Calculated properties

Crystal & Space group & Case & Functional & Remark & Result \\
\hline
m-HfO2(010) clad between Mo(110) electrode layers & - & O atom (bonded to 1 Al at 1.93 Å, 2 Hf at 2.10 to 2.16 Å and 1 Mo at 2.33 Å; bonded to the added Al; 1.6 Å into the monoclinic HfO2(010) from the electrode's outer plane) at Al on Mo's site (in the electrode's outer plane) in a stack & LAK ΔSCF on r2SCAN geometries & atoms' shifts narrowly missed their lab check; one small model of the interface; the shift's zero is unsure by a few tenths of an eV & core-level O 1s binding-energy shift (relative to the mean line 3 to 5.5 Å from the metal in the monoclinic HfO2(010) without the defect) -0.21 eV \\
trigonal YOF & - & Si-on-O substitution & DD-RSH-CAM & an unsure finite-size correction & zero phonon line (hole capture at charge +5) 5.25 eV; relaxation energy (hole capture at charge +5) 1.44 eV; mean phonon energy (hole capture at charge +5) 47 meV; lower bound on the Huang Rhys factor (hole capture at charge +5) 30.7; classical barrier to nonradiative capture (hole capture at charge +5) 2.53 eV; emission peak if radiative (hole capture at charge +5) 3.81 eV \\
amorphous 2:3:1 indium-gallium-zinc oxide & - & O atom (neighbours Ga at 1.85 Å (which has 4 O), Ga at 1.86 Å (4 O), In at 2.13 Å (5 O); 3.92 Å from the defect) at an O vacancy (charge 0; the missing O was bonded to 1 In and 3 Ga; nearest metals In at 1.8 Å, Ga at 2.0 Å, Ga at 2.3 Å, Ga at 2.3 Å and Zn at 3.5 Å), broadened by 1 eV, energy scale aligned to the experimental peak of ZnO & r2SCAN with half a core hole & not checked against measurements; a learned potential made the glass & peak cross-section of the O K-edge absorption (1st of 2 peaks) 1.29 Mb; peak cross-section of the O K-edge absorption (2nd of 2 peaks) 1.23 Mb \\
amorphous ternary oxide containing indium and gallium in a mole ratio of 1 to 2 & - & O atom (neighbours Ga at 1.94 Å (which has 5 O), In at 2.20 Å (6 O), In at 2.22 Å (5 O), In at 2.46 Å (5 O); 1.55 Å from the defect) at an O vacancy (charge 0; the missing O was bonded to 2 In and 1 Ga; nearest metals Ga at 1.6 Å, In at 1.7 Å, In at 2.7 Å, In at 2.9 Å and Ga at 3.4 Å), broadened by 1 eV, energy scale aligned to the experimental peak of ZnO & LAK with a full core hole on r2SCAN geometries & such values missed their lab check; a learned potential made the glass & onset of the O K-edge absorption (where the cross-section reaches 0.25 Mb) 530.82 eV; centroid of the O K-edge absorption (over 528 to 548 eV) 538.64 eV; peak energy of the O K-edge absorption (1st of 4 peaks) 531.6 eV; peak energy of the O K-edge absorption (2nd of 4 peaks) 533.7 eV; peak energy of the O K-edge absorption (3rd of 4 peaks) 539.5 eV; peak energy of the O K-edge absorption (4th of 4 peaks) 545.8 eV \\
O vacancy with added 2 H near the interface of HfO2/SiO2 on Si(001) & - & 0.1 Å deep in a-SiO2 from interface 1 (top (001) surface of Si) & HSE06 & one site in one model; the passivant doesn't stay bonded at the defect & net spin moment (charge state +1) 1 μB; largest Hirshfeld spin of one atom, on Si (charge state +1) 0.47 μB \\
gaseous Ta(O)H2 & - & name: dihydridooxotantalum & G0W0@ωB97X-D3(BJ)//ωB97X-D3(BJ) & not checked against measurements & binding energy of occupied level 7 (counted from the highest, with levels of like energy grouped) 27.7 eV \\
pristine Co(0001) & - & surface Co atom (bonded to 9 Co, and to 2 C and Co of the adsorbate; 0.3 Å above the adsorbate-free surface's top heavy atom) beside the adsorbed product of the step CCTBA → CO* + C11H10Co2O5* (CCTBA dissociates at its Co-C bond), adsorbate coverage of 1.19 per nm² & RPBE ΔSCF on r2SCAN+rVV10 geometries & its lab check passed, but had no case like this; its calibration, in a metal, may not carry over; the product may have lower forms; about the mean of a spin-split line & core-level Co 2p3/2 binding energy (from the Fermi level, calibrated to one measured line) 777.95 eV \\
hydroxylated monoclinic ZrO2(-111), with 4.5 bridging OH per nm² & - & reaction O-H* + O-ZrBr3* → (O)2ZrBr2* + HBr (later ligand exchange; following O-H* + ZrBr4 → O-ZrBr3* + HBr; the grafted Zr is bonded to two O and one OH of the surface), 1.33 nm² cell & RPBE//r2SCAN+rVV10 & not checked against measurements; may be largely strain & desorption energy of the gaseous product -0.03 eV \\
CoCp(CO)2 adsorbed on Co/Si-terminated CoSi(100) precovered with 5.1 CH3 per nm² & - & surface cell area 1.56 nm² & rev-vdW-DF2 & this method missed its lab check on clean surfaces & adsorption energy (negative if bound) -1.75 eV; change in adsorption energy from the clean surface (positive if weaker) 0.47 eV \\
4H-SiC & P63mc & P-on-Si substitution next to a Sc-on-Si substitution, 4H polytype, charge +1, spin 1/2, on the quasi-cubic site of Si and the quasi-cubic site of Si, about C1 symmetry, nucleus: Si with 4 C at 1.86 to 1.88 Å, 1.86 Å from the atom with the most spin & HSE06 & the isotropic part lacks core polarization & isotropic ²⁹Si hyperfine coupling a 28.8 MHz; axial ²⁹Si hyperfine coupling b (A∥ = a + 2b) -1.00 MHz \\
regular O atom near the interface of SiO2 on Si0.75Ge0.25(001) strained to Si & - & 0.3 Å into the Si0.75Ge0.25 from interface 1, total charge +1, reaction: H in a bond of the channel → H on the interface's O & r2SCAN & one path at one site in one model; only H's modes are counted; not checked against measurements & zero-point correction to the forward barrier (with hydrogen) -0.111 eV; zero-point correction to the forward barrier (with deuterium) -0.078 eV; zero-point correction to the reverse barrier (with hydrogen) -0.197 eV; zero-point correction to the reverse barrier (with deuterium) -0.139 eV; zero-point correction to the reaction energy (with hydrogen) 0.086 eV; zero-point correction to the reaction energy (with deuterium) 0.061 eV \\
C diffusion along the coherent interface of Rh(111) with Ru(0001) & - & 1:1 coincidence cell, rotation angle 0°, Ru strained by -0.6% and -0.6% & r2SCAN & this method missed its lab check; an idealized interface & energy of the substitutional C above the most stable state of C there 1.35 eV; energy of the interstitial C above the most stable state of C there 0.00 eV \\
dissociation of adsorbed CH3C(CH)NH2 into adsorbed CH3C(C)NH2 and H on the Co/Si-terminated CoSi2(110) surface & - & - & harmonic transition-state theory on rev-vdW-DF2 & this method missed its lab check on barriers & log10 of the forward rate constant in s⁻¹ (200 °C) 2.3; log10 of the forward rate constant in s⁻¹ (300 °C) 4.6; log10 of the forward rate constant in s⁻¹ (400 °C) 6.2; log10 of the backward rate constant in s⁻¹ (300 °C, per site at unit coverages) 6.4 \\
amorphous 4:1:1 indium-gallium-zinc oxide & - & O atom (bonded to 3 In and 2 Zn; 2.73 Å from the defect) at interstitial H (charge -1; as H on metal; nearest metals Ga at 1.6 Å, In at 2.0 Å, In at 3.1 Å, In at 3.3 Å and In at 3.4 Å) & r2SCAN & not checked against measurements; a learned potential made the glass; usually not the lowest form at this charge; includes a lasting rearrangement of the glass; without the cell's charged background, about 0.2 eV higher per unit of positive charge; with the core hole its sign may differ & initial-state O 1s binding-energy shift (relative to its element's mean in the defect-free film) 0.06 eV; initial-state O 1s binding-energy shift (relative to the same atom without the defect) 0.11 eV \\
N replacing O near the amorphous SiO2/amorphous InGaZnO4 interface (structural model 2) & - & 3.5 Å into the a-InGaZnO4 from interface 1 & TASK & one site in one model; one charge is only metastable; the defect moves or rebonds away from this site; includes a wider rearrangement of the stack; an unsure charge correction; the same calculation in HSE06 missed its lab check & transition level above valence band of amorphous InGaZnO4 (+6/+5) -2.99 eV \\
dissociation of adsorbed SiH3CH3 into adsorbed CH3 and SiH3 on the Si-terminated (112) surface of tetragonal MoSi2 carrying 5.6 I atoms per nm² & - & surface cell area 1.24 nm² & rev-vdW-DF2 & the barrier may be far too high, as the path may not begin at the reactant's lowest pose; the surface itself rearranges; the layer rearranges into a higher form than its reference, and a lower one may exist; the search may have missed a lower arrangement of the layer & C-Si distance in the transition state (breaking bond) 2.26 Å; magnitude of the transition state's imaginary frequency (rigid slab) 338 cm-1; net Bader charge on the adsorbate in the transition state -0.17 e; zero-point correction to the forward barrier -0.05 eV \\
t-Hf0.5Zr0.5O2 (101) slab in vacuum (P42/nmc, 6 cation layers) & - & indexed on a 3.6 × 3.6 × 5.2 Å cell, Hf and Zr in alternate planes, bare, doped with 1 Ta for Hf and 1 N for O per 45 Å² cell, dopants in the second cation layer & r2SCAN+rVV10 & this method missed its lab check; the doped film is only metastable; the doped film is only metastable with the dopants in the middle & segregation energy from the film's middle (negative if favorable) -0.326 eV per Ta \\
H interstitial close to the Ge(110)/GeO2 interface & - & host a-GeO2, depth from interface 2: 0.9 Å, bonded neighbors: 1 O at q = +1, 1 O at q = -1 & r2SCAN & one site in one model; one charge is only metastable; includes a wider rearrangement of the stack; the H stays a proton, with its electrons on the stack's own atoms; the same calculation in HSE06 missed its lab check & transition level above valence band of Ge (+1/-1) 0.36 eV \\
C & Fd-3m & substitutional Al next to substitutional Mg, lowest-energy structure taken separately for each charge & HSE06 & - & lowest principal value of the elastic dipole (positive if it expands the crystal) (charge +1, Fermi level at the valence band top) 34.2 eV; middle principal value of the elastic dipole (positive if it expands the crystal) (charge +1, Fermi level at the valence band top) 56.4 eV; highest principal value of the elastic dipole (positive if it expands the crystal) (charge +1, Fermi level at the valence band top) 56.4 eV \\
amorphous 5:1:6 indium-gallium-zinc oxide & - & Zn atom (bonded to 5 O; 3.92 Å from the defect) at interstitial H (charge +1; as a hydroxyl; nearest metals Zn at 2.4 Å, Zn at 2.4 Å, In at 2.6 Å, Ga at 2.7 Å and In at 2.9 Å) & LAK on r2SCAN geometries & such values missed their lab check; a learned potential made the glass & quadrupole coupling C_Q of ⁶⁷Zn -24.2 MHz \\
aqueous oxidation of the Si-Si bond of SiH(NH2)2-SiH3 (a cluster model of silicon-rich nitride) by H2O2 & - & 3 additional explicit water molecules, 1 M etchant, stepwise oxidation & ωB97M-V/SMD//B3LYP-D4 & this method missed its lab check; no saddle was found, so a constrained structure stands in for it & Gibbs energy of the first transition state relative to the separated reactants (Si-O forms, 25 °C) 59.6 kJ/mol \\
hydrogen-terminated (001) surface of GaP with 2×2 periodicity & - & reaction Zn(C2H5)2(g) + H* → ZnC2H5* + C2H6(g) (exchange with a surface group; the molecule's C atom bonds to the surface group's H atom, and the rest of the molecule stays on the surface) at a surface P atom, one H atom on each surface dimer, 1.18 nm² cell & rev-vdW-DF2//r2SCAN+rVV10 & not checked against measurements & adsorption energy before reaction (negative if bound) -0.56 eV; reaction energy (from the separated reactants to the separated products) -1.24 eV; reaction energy (from the separated reactants to the adsorbed products, before desorption) -1.43 eV; desorption energy of the gaseous product 0.19 eV \\
Ru(0001) surface with a 1/4 ML p(2×2) oxygen adlayer in hcp hollow sites & - & Cl atom (bonded to W, and to 2 Ru of the surface) of intact adsorbed WCl5, adsorbate coverage of 0.99 per nm² & RPBE ΔSCF on r2SCAN+rVV10 geometries & not checked against measurements & core-level Cl 2p3/2 binding-energy shift (relative to Cl bonded to H in gaseous HCl, after adding the adsorbate-free surface's work function) -3.35 eV \\
monoclinic HfO2 & P21/c & C-on-O substitution next to a W-on-Hf substitution, charge -2, spin 1, on the O site with 4 Hf at a mean 2.20 Å, about C1 symmetry, nucleus: O with 3 Hf at 2.10 to 2.23 Å and 1 W at 2.17 Å, 2.17 Å from the atom with the most spin & r2SCAN on HSE06 geometries & - & quadrupole coupling eQVzz/h of ¹⁷O -1.78 MHz; net spin on the atom (in its Voronoi cell) 0.054 electrons \\